Ni5PtAl6 (Cmmm)
functional: r2SCAN
optical dielectric constant (real part, 633 nm): 1.2
imaginary part of the relative permittivity at 633 nm: 7.2

Tl3AsO4 (P6_3)
functional: r2SCAN
hole effective mass in the ab plane: 2.4 m_0
c-axis hole mass mh,c: 1.2 m_0

NaLiZnP2O7 (C222_1)
functional: r2SCAN
energy above the ground-state hull: 0.0 meV per atom
cohesive energy: 4.93 eV atom⁻¹
D_calc: 3.03 g/cm3

TiTa3Se6 (P6_322)
functional: r2SCAN
total DOS at the Fermi energy calculated with SOC: 0.18 per eV per atom

La4Au2In5 (P2/m)
functional: r2SCAN
wavelength of the reflectance dip: 410 nm
reflectance at the dip: 45 %

C7H9FN2O2 (P-1)
functional: r2SCAN+rVV10
electron DOS mass mde: 3.0 m_0
Nc at 300 K: 1.3e+20 per cm³
splitting between the lowest and second-lowest conduction bands: 0.26 eV
valence-band hole effective mass: 13 m_0
density-of-states mass md* for holes: 10 m_0
effective density of states at the valence band edge at 300 K: 8.3e+20 per cm³

LiGaMo2O8 (P-1)
functional: HSE06
calculated smallest direct gap: 5.08 eV
calculated Eg (with SOC): 5.03 eV

Y2Rh3AuGe4 (P-4m2)
functional: r2SCAN
calculated Eg (with SOC): 0.00 eV